DFT results

With r²SCAN-D4/SMD//B3LYP-D4 with 12 explicit outer waters, we obtain for [TiO(OH)4]²⁻(aq) + HF(aq) ⇌ [TiOF(OH)3]²⁻(aq) + H2O (remark: not checked against measurements, and ωB97M-V/SMD's mean absolute error on binding constants is 1.8 log units) a base-10 logarithm of the equilibrium constant at 25 °C of 7.5.
With PBE0-D3(BJ)/SMD//B3LYP-D4 with no outer waters and a literature proton hydration energy, we obtain for the aqueous equilibrium [SbCl3(OH)]⁻ + Cl⁻ + H⁺ ⇌ [SbCl4(H2O)]⁻ (remark: not checked against measurements, and ωB97M-V/SMD's mean absolute error on binding constants is 8.1 log units) a base-10 logarithm of the equilibrium constant at 25 °C of 6.5.